DFT results

According to PET-OMAD-S (machine-learned potential), rhombohedral CdPbSeTe [R3m, #160] has a heat of formation of -0.4 eV atom⁻¹.
According to PBEsol, orthorhombic InBr [Cmcm, #63] has a heat of formation of -0.7 eV atom⁻¹. In experiments on it, the formation enthalpy is -173.8 kJ/mol (298 K).
At the PBE level, trigonal InAlGa2N2As2 [P3m1] (SL with (m, n) = (2, 2)) shows a heat of formation of 0.0 eV atom⁻¹.
According to r²SCAN, a two-dimensional crystal of BiSnSbTe$_4$ (remark: doubtful: it includes the strain energy of another functional's geometry) has a heat of formation of -0.2 eV atom⁻¹.
According to PBE+D3(BJ), monoclinic SnZrS$_4$ [P2/m, #10] has a heat of formation of -1.0 eV atom⁻¹.
According to LDA, cubic Ag2O [Pn-3m] has a heat of formation of -0.1 eV atom⁻¹. When Ag2O (Pn-3m) is measured, the formation enthalpy is -31.1 kJ/mol (298.15 K).
At the PBE level, monoclinic GaAlNP [Pm, #6] (SL with (m, n) = (2, 2)) shows a heat of formation of -0.4 eV atom⁻¹.
According to LDA, trigonal MoNbCSi [P3m1, #156] (remark: doubtful: it includes the strain energy of another functional's geometry) has a heat of formation of -0.2 eV atom⁻¹.
According to rev-vdW-DF2, TiWSe4 [P-6m2] has a heat of formation of -0.8 eV atom⁻¹.
According to PET-OMat-S (machine-learned potential), Li2TaSbS6 [R3] (1 + 1 superlattice) has a heat of formation of -0.7 eV atom⁻¹.
According to MACE-MPA-0 (machine-learned potential), a two-dimensional crystal of VTeSe (remark: doubtful: it includes the strain energy of another functional's geometry) has a heat of formation of -0.5 eV atom⁻¹.
At the r²SCAN level, orthorhombic Bi$_8$AuPd [C222, #21] shows a heat of formation of 0.0 eV atom⁻¹.
At the MACE-MPA-0 (machine-learned potential) level, BiScO3 [P63/mmc] shows a heat of formation of -2.5 eV atom⁻¹.
According to r2SCAN+D3(BJ), monoclinic HfCl$_4$ [P2/c, #13] has a heat of formation of -2.2 eV atom⁻¹. In the lab, HfCl4 (P2/c) shows a formation enthalpy of -991.6 kJ/mol.
At the SCAN level, tetragonal Nb$_2$KRbO$_6$ [P4mm, #99] (SL with (m, n) = (1, 1)) (remark: doubtful: it includes the strain energy of another functional's geometry) shows a heat of formation of -2.8 eV atom⁻¹.
According to PBE+D3(BJ), In2B2N2SbAs [R3m] (1 + 1 superlattice) (remark: doubtful: it includes the strain energy of another functional's geometry) has a heat of formation of 0.0 eV atom⁻¹.
At the PBE level, monoclinic GaAlCu$_2$Co$_2$As$_2$ [Pm, #6] (SL with (m, n) = (1, 1)) shows a heat of formation of -0.1 eV atom⁻¹.
At the LDA level, tetragonal LiInO [P4/mmm, #123] (remark: doubtful: it includes the strain energy of another functional's geometry) shows a heat of formation of -1.3 eV atom⁻¹.
At the PET-OMat-S (machine-learned potential) level, tetragonal AlCuCoMn [P4mm, #99] (remark: not the ground state) shows a heat of formation of -0.2 eV atom⁻¹.
According to PBEsol, hexagonal Ta$_3$CN$_2$ [P$\bar{6}$m2, #187] has a heat of formation of -1.0 eV atom⁻¹.
According to PBEsol, tetragonal Ru$_4$NbTaSc$_2$ [P4/nmm, #129] (SL with (m, n) = (2, 2)) has a heat of formation of -0.6 eV atom⁻¹.
At the PBE level, Ta4MoWCo2 [P4/nmm] (2 + 2 superlattice) shows a heat of formation of -0.1 eV atom⁻¹.
According to PBEsol, rhombohedral CdZnC$_2$O$_6$ [R32, #155] (SL with (m, n) = (2, 2)) has a heat of formation of -1.5 eV atom⁻¹.
At the r²SCAN level, a sheet of MnS2 (remark: not the ground state; doubtful: it includes the strain energy of another functional's geometry) shows a heat of formation of -0.8 eV atom⁻¹.